Calculations on the band of the bend of OH bonded to Si (the lower in wavenumber of 2 such; one mode per cell) at the reacting site after the step O-H* + SiMe3(NEt2) → O-SiMe2(NEt2)* + CH4 on α-cristobalite SiO₂(101) with a single-silanol density of 4.9 nm⁻² (computational cell 1.6 nm² in area) with r2SCAN+rVV10 (remark: the product may have lower forms) yield a share of the named motion in the band of 76 %.

Calculations on the band of the symmetric stretch of H bonded to Mo and Si (mixed with the antisymmetric stretch of H bonded to Mo and Si; 2 modes per cell) at the reacting site before the step SiH3* → SiH2* + H* (earlier: SiH4 dissociates at its bond to H) on bare Mo(110) (1.1 nm² cell) with r2SCAN+rVV10 yield a share of the named motion in the band of 67 %.

With r2SCAN+rVV10, we obtain for the band of the antisymmetric deformation of CH3 bonded to C (mixed with the umbrella of CH3 bonded to C; the 3rd highest in wavenumber of 3 such; one mode per cell) at the reacting site after the step Cu(acac)2 → Cu(acac)* + acac* on Ru(0001) (clean) (computational cell 1.0 nm² in area) (remark: the product may have lower forms) a share of the named motion in the band of 58 %.

Calculations on the band of the Hf-O stretch of O bonded to Hf and Mo (mixed with the antisymmetric Hf-O stretch of O bonded to three Hf and Mo; the higher in wavenumber of 2 such; 2 modes per cell) at the reacting site after the step O-H* + O-MoO2Cl* → (O)2MoO2* + HCl (earlier: MoO2Cl2 binds at O-H and loses Cl as HCl) on hydroxylated monoclinic HfO2(-111), with 2.3 terminal OH and 2.3 bridging OH per nm² (1.3 nm² cell) with r2SCAN+rVV10 (remark: other bonds also changed, which the equation doesn't show; the product may have lower forms; less sure, as it couples to atoms that were held) yield a share of the named motion in the band of 54 %.

Calculations on the band of the symmetric Si-O stretch of O bonded to C and Si (mixed with the motion of the slab's own bonds; the lower in wavenumber of 2 such; one mode per cell) at the reacting site after the step N-H* + Si(nPr)(OMe)3 → N-Si(nPr)(OMe)2* + MeOH on β-Si₃N₄(0001) surface terminated with 6.0 NH₂ and 6.0 NH per nm² (computational cell 1.5 nm² in area) with r2SCAN+rVV10 (remark: the product may have lower forms; less sure, as it couples to atoms that were held) yield a share of the named motion in the band of 15 %.

With r2SCAN+rVV10, we obtain for the band of the bend of NH bonded to N and two Rh (the lower in wavenumber of 2 such; one mode per cell) at the reacting site after the step N2H4 → NHNH2* + H* (N2H4 dissociates at a bond to H) on bare Rh(111) (1.0 nm² cell) (remark: the product may have lower forms) a share of the named motion in the band of 69 %.

Calculations on the band of the bend of OH bonded to two Zn (mixed with the bend of OH bonded to Ga; bend of OH bonded to Al and Zn; the higher in wavenumber of 2 such; one mode per cell) at the reacting site after the step O-AlCl2* + H2O → O-AlCl(OH)* + HCl (earlier: AlCl3 monomer binds at O-H and loses Cl as HCl) on amorphous InGaZnO₄ surface with 6.9 OH groups per nm² (computational cell 1.2 nm² in area) with r2SCAN+rVV10 (remark: one small patch, and a learned potential made the glass; noisy force constants; the product may have lower forms) yield a share of the named motion in the band of 51 %.

With r2SCAN+rVV10, we obtain for the band of the wag of SiH2 bonded to Ge and Si (mixed with the twist of SiH2 bonded to Ge and Si; rock of SiH3 bonded to Si; one mode per cell) at the reacting site after the step Si2H6(g) → Si2H5* + H* (at neighbouring atoms of two dimers in one row (bare Ge and bare Ge)) on clean Ge(001)-2×1 (2.6 nm² cell) (remark: the product may have lower forms) a share of the named motion in the band of 61 %.